DFT results

Within finite-field PBEsol, those unreacted C-H bonds that were held in place (15 per cell) around the step C-H* + HfCl4 → C-HfCl3* + HCl on diamond C(111):H surface (one H per top-layer C) (supercell cross-section 0.9 nm²) (remark: not checked against measurements; the product may have lower forms; each bond is taken as a local mode) is found to have a ΣI_IR of their stretches (after the step, E ∥ surface normal) of 110 km/mol. Those unreacted O-H bonds that were held in place (1 per cell) around the step (O)2HfCl2* + H2O → (O)2HfCl(OH)* + HCl (earlier: HfCl4 binds at O-H and loses Cl as HCl, then the grafted group loses Cl as HCl to another O-H) on hydroxylated m-HfO2(-111) with 2.3 terminal and 2.3 bridging OH groups per nm² (supercell cross-section 1.3 nm²) was studied in finite-field PBEsol (remark: not checked against measurements; the product may have lower forms; each bond is taken as a local mode), where its ΣI_IR of their stretches (after the step, E ∥ surface normal) equals 8 km/mol. Within finite-field PBEsol, those unreacted O-H bonds that were held in place (4 per cell) around the step O-H* + HfCp(NMe2)3 → O-Hf(C5H5)(NMe2)2* + HNMe2 on (101) surface of α-cristobalite SiO2 with 4.9 Q³ silanols/nm² (supercell cross-section 1.6 nm²) (remark: not checked against measurements; the product may have lower forms; each bond is taken as a local mode) is found to have a ΣI_IR of their stretches (after the step, E ∥ surface normal) of 14 km/mol. Within finite-field PBEsol, those unreacted Si-H bonds that were held in place (9 per cell) around the step H* + H* → H2(g) (at two bonded surface atoms (Ge-H and Ge-H)) on Si(110) with a chemisorbed hydrogen overlayer (supercell cross-section 1.3 nm²) (remark: not checked against measurements; each bond is taken as a local mode) is found to have a total IR intensity of their stretching modes before the reaction step (electric field normal to the surface) of 68 km/mol. Those unreacted O-H bonds that were held in place (16 per cell) around the step O-SiMe3* + AlMe3 → O-AlMe2* + SiMe4 (earlier: SiMe3(NMe2) binds at O-H and loses NMe2 as HNMe2) on hydroxylated α-Al2O3(0001), with 15.3 bridging OH per nm² (1.4 nm² cell) was studied in finite-field PBEsol (remark: not checked against measurements; the product may have lower forms; each bond is taken as a local mode), where its ΣI_IR of their stretches (after the step, E ∥ surface normal) equals 81 km/mol.